| crystal | symmetry | case | functional | remark | result |
|---|---|---|---|---|---|
| β-Ga<sub>2</sub>O<sub>3</sub> | - | complex formed by a substitutional Fe impurity at the Ga site and a substitutional Li impurity at the Ga site, charge -1, spin 2, on the Ga site with 4 O at a mean 1.84 Å and the Ga site with 6 O at a mean 2.00 Å, about C1 symmetry, nucleus: Fe with 6 O at 1.70 to 2.12 Å, part of the defect and with the most spin | r2SCAN on HSE06 geometries | - | spin density integrated over the atom's Voronoi cell 3.349 electrons |
| ZrSiO4 | I41/amd | La on Zr's site next to La on Zr's site, charge +2, spin 2, about C2 symmetry, nucleus: Zr with 8 O at 2.05 to 2.30 Å, 2.11 Å from the atom with the most spin, mean of 2 alike | DD-PBE0 on HSE06 geometries | the defect's images may have set the spin's place; the isotropic part lacks core polarization | ⁹¹Zr dipolar hyperfine term T (A∥ = a<sub>iso</sub> + 2T) 0.13 MHz |
| indium zinc oxide (amorphous, 1 In per 3 Zn) | - | H atom (neighbours In at 1.81 Å (which has 4 O), In at 2.09 Å (4 O); nearest O at 2.38 and 2.59 Å) at an O vacancy holding one H (charge +1; as H on metal; the missing O was bonded to 3 In and 1 Zn; nearest metals In at 2.0 Å, In at 2.3 Å, Zn at 2.6 Å, In at 2.7 Å and In at 3.6 Å) | LAK on r2SCAN geometries | such values missed their lab check, which had only other elements; a learned potential made the glass | electric quadrupole coupling constant C_Q of the ²H nucleus 0.044 MHz; η<sub>Q</sub> 0.58 |
| one sodium atom adsorbed on a 1T-phase ZrS<sub>2</sub> monolayer | - | - | transition-state theory on HSE06//r2SCAN+rVV10 with r2SCAN+rVV10's prefactor | the same calculation in r2SCAN+rVV10 missed its lab check on barriers; the program warned about an electronic state; may depend on the cell and k-mesh; only a scale, as the barrier is under 3 kT | adatom hop rate per path along the easy diffusion direction at 250 °C 1.5e+11 s⁻¹; adatom hop rate per path along the easy diffusion direction at 400 °C 2.9e+11 s⁻¹ |
| diamond (C) | - | substitutional In dopant, charge +1, spin 1, about C3v symmetry, nucleus: C with 3 C at 1.50 Å and 1 In at 1.88 Å, 3.14 Å from the atom with the most spin | DD-PBE0 on HSE06 geometries | - | A<sub>iso</sub>(¹³C) -3.91 MHz; dipolar part of the ¹³C hyperfine interaction, (A∥ − A<sub>iso</sub>)/2 -0.87 MHz; spin density integrated over the atom's Voronoi cell 0.002 electrons |
| β-Si3N4 | P63/m | C on Si's site next to a vacancy of N, on the N site with 3 Si neighbours at a mean 1.74 Å, net spin 1 μB at charge -2 and 0 μB at charge -3, in a metastable form at charge -3 | DFT-HSE06 | the same atoms are lower as another defect; such energies were too low in their lab check | vertical photoionisation energy for electron release from charge state -3 0.97 eV; vertical transition energy for radiative hole capture, initial charge state -3 4.80 eV |
| Ru<sub>2</sub>Al<sub>3</sub> | I4/mmm, tetragonal | freestanding [110]-oriented nanowire, 0.44 nm in diameter,, 5 atoms per unit cell, composition Al<sub>3</sub>Ru<sub>2</sub> | PBEsol on rescaled r2SCAN geometries | functionals differ widely on its moments; its moments gain little, and may vanish with more k-points | largest local magnetic moment on any atom 0.00 μB |
| Ti<sub>2</sub>AlN | P6<sub>3</sub>/mmc, hexagonal | Nb diffusion via vacancies, Al-site substitutional–vacancy pair, vacancy also on the Al site | optB86b-vdW on r2SCAN geometries | the same calculation in r2SCAN missed its lab check; diffusion in real samples may be far faster | Q with thermal equilibrium vacancies (relative to bulk Al) 3.97 eV |
| bare monoclinic HfO2(001) | - | N atom (in C3H10NSi; bonded to H and Si, and to 2 Hf of the surface) of reacted SiMe3(NHSiMe3) (split into C3H10NSi (on Hf) and C3H9Si (on O)), coverage 0.95 per nm² | HSE06 ΔSCF on r2SCAN+rVV10 geometries | not checked against measurements; the surface is metastable, as it has a lower form; other products may be lower | N 1s CLS vs. N bonded to H and 2 Si in gas-phase SiMe3(NHSiMe3) -0.30 eV |
| the reaction Rh(CH2CHCH2)3* + O* → Rh(CH2CHCH2)2* + CH2CH(CH2)O* on Rh(211) precovered with 7.9 O per nm² | - | 1.78 nm² cell | rev-vdW-DF2 | this method missed its lab check on clean surfaces' barriers; the layer rearranges into a higher form than its reference, and a lower one may exist; the barrier may be far too high, as the path may not begin at the reactant's lowest pose; the surface itself rearranges; only an estimate, as no saddle converged | E<sub>a</sub> relative to separately adsorbed reactants 2.35 eV |
| F on O's site in amorphous InGaZnO4 (cooled at 3 K/ps) | - | mean over sites | HSE06 + transition-state theory with r2SCAN prefactors | a learned potential made the glass; not checked against measurements; a lower hop is often missed; one hop doesn't show how mobile it is | log10 of the lowest-barrier hop rate per second, charge +1, F moving to another site, at 100 °C -8.6; log10 of the lowest-barrier hop rate per second, charge +1, F moving to another site, at 250 °C -2.3; log10 of the lowest-barrier hop rate per second, charge +1, F moving to another site, at 400 °C 1.2 |
| amorphous silicon oxycarbide with 9% C and no H (modelled as Si42C10O64) | - | reaction Si-C + H2S → Si-SH + H-C of one molecule with one Si-C bond, at one 1.89 Å bond picked as typical, with the attacked Si bonded to 2 O and 2 C, and the leaving C to 4 Si at angles of 82°, 112° and 120° to the bond, at the transition state | r2SCAN+rVV10 | the glass is a bond-switching model | ν<sub>imag</sub> (rest of the glass frozen) 1252 cm⁻¹; Si–C distance for the scissile bond (attacked to departing atom) 2.37 Å; interatomic distance from the attacked Si center to the S of the reacting molecule 2.37 Å; S(molecule)–H(transferred) distance 1.67 Å; distance d(C–H) between the leaving and transferred atoms 1.54 Å |
| reaction MoCp2Cl2* → MoCp2Cl* + Cl* on Mo(110) precovered with 1.7 (Cp) per nm² | - | in-plane cell area 1.75 nm² | rev-vdW-DF2 | this method missed its lab check on clean surfaces' barriers; the path may rise further; any barrier to entering the layer is left out; only an estimate, as no saddle converged; further bonds break past the saddle | transition-state energy referenced to the vapor-phase reactant -2.14 eV |
| tetragonal perovskite PbTiO<sub>3</sub> | - | substitutional Er impurity at the Pb site | DD-RSH-CAM | a further charge may be stable; this method missed its lab check | highest thermodynamically stable charge state 1 e; minimum stable charge state 0.00 e |
| fluorinated monoclinic ZrO2(-111), with 18.0 F per nm² | - | reaction Zr* + 4 F* + 3 CH4(g) → Zr vacancy + ZrF(CH3)3(g) + 3 HF(g) at a top Zr atom (originally bonded to 6 F; already out on the surface, 6.4 Å from its lattice site), in a rebuilt form of the surface, 1.33 nm² cell | rev-vdW-DF2//r2SCAN+rVV10 | r2SCAN+rVV10 missed its lab check on which materials etch; the last uptake includes an O atom's return to its site; the surface has many rebuilt forms, and lower ones may exist; the surface is metastable, as it has a lower form | net reaction energy per atom removed 9.30 eV |
| gaseous BH3(PMe3) | - | name: trihydrido(trimethylphosphine)boron | G0W0@ωB97X-D3(BJ)//ωB97X-D3(BJ) | - | IE of occupied level 1, numbered from the top with degenerate levels merged 10.2 eV; IE of occupied level 2, numbered from the top with degenerate levels merged 10.6 eV; IE of occupied level 3, numbered from the top with degenerate levels merged 12.8 eV; IE of occupied level 4, numbered from the top with degenerate levels merged 14.4 eV; IE of occupied level 5, numbered from the top with degenerate levels merged 14.9 eV; IE of occupied level 6, numbered from the top with degenerate levels merged 15.2 eV |
| MgO | - | complex formed by a substitutional Li impurity at the Mg site and a substitutional Na impurity at the Mg site, charge 0, spin 1, about C2v symmetry, nucleus: Na with 6 O at 2.20 to 2.27 Å, part of the defect, 2.27 Å from the atom with the most spin | PBEsol on HSE06 geometries | HSE06, which gave the structure, may spread the hole too far; the isotropic part lacks core polarization | ²³Na Fermi contact term -4.20 MHz; ²³Na dipolar hyperfine coupling T (A∥ = a<sub>iso</sub> + 2T) -0.44 MHz |
| α-quartz GeO2 | P3121 | Al on Ge's site next to Si on Ge's site, charge +1, spin 1, about C1 symmetry, nucleus: Si with 4 O at 1.60 to 1.70 Å, part of the defect, 4.53 Å from the atom with the most spin | DD-PBE0 on HSE06 geometries | - | spin density integrated over the atom's Voronoi cell -0.014 electrons |
| amorphous SiO2 with 2.1 OSiMe3 and 2.1 OH per nm² | - | one impact of a neutral 50 eV Ar atom, incident along the normal, aimed at a point 0.1 Å from the highest Si atom, on a line that passes 1.55 Å from H 1.8 Å above the top and 1.67 Å from H 1.9 Å above the top, slab at 0 K, depths below the host's highest atom, negative above it | r2SCAN molecular dynamics | one trajectory, not a mean; a learned potential made the glass | instantaneous separation r between the projectile and its nearest neighbour at 0.8 fs 2.96 Å; instantaneous separation r between the projectile and its nearest neighbour at 5 fs 2.44 Å; instantaneous separation r between the projectile and its nearest neighbour at 9.2 fs 2.02 Å; instantaneous separation r between the projectile and its nearest neighbour at 13.4 fs 1.84 Å; instantaneous separation r between the projectile and its nearest neighbour at 17.8 fs 1.82 Å; instantaneous separation r between the projectile and its nearest neighbour at 23.5 fs 1.37 Å |
| bare TiN(100) | - | ordered monolayer of the thiol C6H5F9S (R-SH → RS* + ½ H2, R = 1H,1H,2H,2H-perfluorohexyl) | rev-vdW-DF2 | this kind of calculation missed its lab check | packing density with the lowest energy per molecule among 2.8, 3.2 and 3.74 2.80 molecules/nm² |
| amorphous 3:2:1 indium-gallium-zinc oxide | - | H atom (neighbours In at 1.94 Å (which has 5 O), In at 2.23 Å (5 O), In at 2.24 Å (5 O); nearest O at 2.61 and 2.65 Å) at an O vacancy holding two H (charge +2; as one H on metal and a hydroxyl; the missing O was bonded to 3 In and 1 Ga; nearest metals In at 2.1 Å, In at 2.2 Å, Ga at 2.4 Å, In at 2.4 Å and Ga at 3.7 Å) | DFT-r2SCAN | such values missed their lab check, which had only other elements; a learned potential made the glass | electric quadrupole coupling constant C_Q of the ²H nucleus 0.020 MHz; η<sub>Q</sub> 0.47 |
| gas-phase ligand exchange Ir(Me-amd)(CO)2 + SiH2Cl2 → IrCl(CO)2 + SiH2ClN(C(CH3)(NCH3))(CH3) | - | Me-amd: N,N'-dimethylacetamidinate | r2SCAN-D4//ωB97X-D3(BJ) | not checked against measurements | 298 K reaction enthalpy 78.0 kJ/mol |
| ScAl | Pm-3m | Ar migration by the interstitial mechanism | r2SCAN+rVV10 + harmonic transition-state theory on rescaled r2SCAN geometries and vibrations | not checked against measurements; the whole cell distorts at a saddle, so it may depend much on the cell's size; most of the impurity would be trapped at vacancies, so a measured diffusivity would be lower | common logarithm of the diffusion constant in m² s⁻¹ at 100 °C -16.2; common logarithm of the diffusion constant in m² s⁻¹ at 400 °C -11.7; common logarithm of the diffusion constant in m² s⁻¹ at 800 °C -9.6; Arrhenius activation energy E<sub>a</sub> of diffusion at 400 °C 0.76 eV; common logarithm of the diffusion frequency factor D₀ in m²/s at 400 °C -6.0 |
| amorphous 1:1:4 indium-gallium-zinc oxide | - | O atom (bonded to 1 In, 1 Ga and 2 Zn at 1.90 to 2.17 Å), defect-free, melt-quenched sample 6 | HSE06 on r2SCAN geometries | such values missed their lab check; a learned potential made the glass | ¹⁷O quadrupolar coupling constant C_Q 3.80 MHz |